We ran DFT-PBEsol on a neutral Si-on-Bi antisite (site 2 of 2) in La8SiBi5 (I-4) (28-atom cell) and found that its density of states within about 0.4 eV of the Fermi energy is 0.877 states/eV per atom.
We ran rVV10 on a neutral nitrogen interstitial in ordered NbS$_{0.5}$Se$_{1.5}$ (P$\bar{6}$m2) (supercell size: 36 atoms) and found that its density of states within about 0.4 eV of the Fermi energy is 0.633 states/eV per atom.
When BaPdO3 (C2/m) is calculated with DFT-HSE06 (remark: doubtful), the electron band mass is 1.07 m0.
When a neutral platinum vacancy (next to 1 S, 3 Se and 2 Te) in ordered PtS$_{0.25}$Se$_{1.25}$Te$_{0.5}$ (Pm) (supercell size: 24 atoms) is calculated with OFR2, the density of states within about 0.4 eV of the Fermi energy is 0.331 states/eV per atom.
We ran DFT-r2SCAN on a (001) film of CoCr2Te4 (about 12 Å thick (on the ordered crystal's own axes)) and found that its magnetic moment is 1.06 μB/atom.
We ran HSE03 on the (110) surface of MoGaO4 (I41md) (4.6 Å film) (remark: doubtful: this k-mesh is coarse for a metal) and found that its ionization potential (IP) is 5.69 eV.
We ran optB88-vdW on Mg2CuAs2O8 (P-1) (remark: doubtful: it includes the strain energy of another functional's geometry) and found that its ΔE$_f$ is -1.66 eV atom⁻¹.
When a gallium-for-aluminum substitution (site 2 of 3) in ordered In$_{0.5}$Al$_{1.5}$NP (P3m1) (substituted fraction x = 1/12) is calculated with DFT-r2SCAN, the density of states within about 0.4 eV of the Fermi energy is 0.076 states/eV per atom.
When Na$_2$AgAuTe$_2$(11$\bar{2}$0) surface (P$\bar{6}$m2) (7.0 Å thick film) is calculated with DFT-PBEsol, the calculated bandgap is 1.30 eV.
We ran DFT-HSE06 on SrMg$_5$Se$_5$S (Cm) and found that its average distance from Se to its 6 nearest neighbors is 2.796 angstrom and its average distance from S to its 6 nearest neighbors is 2.733 angstrom.
We ran DFT (LDA) on a selenium-for-fluorine substitution in Cs$_2$RbGaF$_6$ (Fm$\bar{3}$m) (substituted fraction x = 1/18) (remark: doubtful: it includes the strain energy of another functional's geometry) and found that its substitution energy is 6.08 eV.
When Mn$_2$Fe$_2$Co(10$\bar{1}$1) surface (R$\bar{3}$m) (8.4 Å thick film) is calculated with DFT-PBEsol (remark: doubtful), the work function Φ is 4.41 eV.
We ran DFT-r2SCAN on a zinc-for-silicon substitution (6-fold site) in BaSi$_4$O$_9$ (P$\bar{6}$c2) (substituted fraction x = 1/8) and found that its substitution energy is 8.58 eV.
When Pt$_2$Ag (P3) is calculated with optB88-vdW, the density of states within about 0.4 eV of the Fermi energy is 0.845 states/eV per atom.
When a sheet of Fe2Ga2S5 (P-3m1) (1 layer) is calculated with r2SCAN+rVV10 (remark: not the ground state), the electron affinity is 3.96 eV.
When Hf$_2$ScRu$_4$In (P2/m) is calculated with r2SCAN+SOC (remark: doubtful: it includes the strain energy of another functional's geometry), the excess enthalpy over a mechanical mixture of R$\bar{3}$m Hf$_3$Ru$_4$In and R$\bar{3}$m Sc$_3$Ru$_4$In is -14.68 meV per atom.